Simulation summary

Within DFT (PBEsol), ordered Ga0.5Al1.5O3 (space group #148) (ordering with R-3 symmetry, 12% of pairs unlike) is found to have a ΔH_f of -2.85 eV per atom. HfZrGe2O8 (space group Cm) was studied in WC (remark: doubtful: it includes the strain energy of another functional's geometry), where its ΔH_f equals -2.55 eV per atom. HfBrCl (space group #129) was studied in DFT (PBEsol) (remark: doubtful: it includes the strain energy of another functional's geometry), where its ΔH_f equals -0.76 eV per atom. SrCaTi2O6 (space group Imm2) was studied in rSCAN (remark: doubtful: it includes the strain energy of another functional's geometry), where its ΔH_f equals -3.47 eV per atom. ordered Si2.5Ge0.5N4 (space group #6) was studied in r2SCAN meta-GGA, where its ΔH_f equals -1.09 eV per atom. Within DFT (PBE), Hg4SeTe3 (space group R-3m) is found to have a ΔH_f of -0.02 eV per atom. Within DFT (PBEsol), Ag2MgGeS4 (space group #39) is found to have a ΔH_f of -0.54 eV per atom. Na3SbAs2I2 (space group #42) was studied in PET-OMAD-S (machine-learned potential) (remark: doubtful: it relaxed to a cell whose proportions differ from the given one's by over 8%), where its ΔH_f equals -0.42 eV per atom. Within DFT (PBE), Ti4CN (space group P2/c) is found to have a ΔH_f of -0.99 eV per atom. K2Zn3P2Br2 (space group #46) was studied in DFT (PBEsol) (remark: doubtful: it includes the strain energy of another functional's geometry), where its ΔH_f equals -0.70 eV per atom. Within r2SCAN meta-GGA, ordered SnSe0.25Te0.75 (space group #12) is found to have a ΔH_f of -0.29 eV per atom. Within DFT (PBEsol), ordered AlP0.6As0.4 (space group #119) is found to have a ΔH_f of -0.52 eV per atom. Within DFT (PBEsol), RhCd2 (space group #123) is found to have a ΔH_f of -0.10 eV per atom. Si3GeN4SeO (space group #1) (ordering with P1 symmetry, 42% of pairs unlike) was studied in r2SCAN meta-GGA (remark: doubtful: it includes the strain energy of another functional's geometry), where its ΔH_f equals -1.12 eV per atom. Pd3NiGeSi3 (space group #6) was studied in revTPSS (remark: doubtful: it includes the strain energy of another functional's geometry), where its ΔH_f equals -0.54 eV per atom. In experiments on Pt2Si (I4/mmm), the formation enthalpy is -213.4 kJ/mol. hexagonal Pt2Si was studied in DFT (PBEsol), where its ΔH_f equals -0.67 eV per atom. Sc2InGaSe6 (space group #164) was studied in r2SCAN meta-GGA, where its ΔH_f equals -1.06 eV per atom. WCoSi4 (space group #123) was studied in SevenNet-0 (machine-learned potential), where its ΔH_f equals -0.35 eV per atom. Within SevenNet-l3i5 (machine-learned potential), Li2BiCl5 (space group #87) is found to have a ΔH_f of -1.39 eV per atom. Within r2SCAN meta-GGA, SrCaPbTiO6 (space group I-4) is found to have a ΔH_f of -2.63 eV per atom. Cr3FeAs4 (space group #10) was studied in DFT (PBEsol), where its ΔH_f equals -0.15 eV per atom. Within DFT (PBE), CdPbSe2 (space group #166) is found to have a ΔH_f of -0.52 eV per atom. HfPtSi (space group #216) was studied in DFT (PBE), where its ΔH_f equals -1.02 eV per atom. HfZrTi2O8 (space group Pmm2) was studied in r2SCAN meta-GGA (remark: doubtful: it includes the strain energy of another functional's geometry), where its ΔH_f equals -3.51 eV per atom.